DFT results

formula  space group  case  functional  bond distance r_Ga–As (bond with the largest elongation, ε<sub>tensile</sub> = 0%) [Å]  bond distance r_Ga–As (bond with the largest elongation, ε<sub>tensile</sub> = 1%) [Å]  bond distance r_Ga–As (bond with the largest elongation, ε<sub>tensile</sub> = 2.5%) [Å]  bond distance r_Ga–As (bond with the largest elongation, ε<sub>tensile</sub> = 5%) [Å]  bond distance r_Ga–As (bond with the largest elongation, ε<sub>tensile</sub> = 7.5%) [Å]  bond distance r_Ga–As (bond with the largest elongation, ε<sub>tensile</sub> = 10%) [Å]
AsGa  No. 216  under a constant hydrostatic pressure of 8 GPa, in tension along [111], other stresses relaxed, stress and strain counted from the hydrostatic state  r²SCAN  2.383  2.393  2.411  2.445  2.482  2.527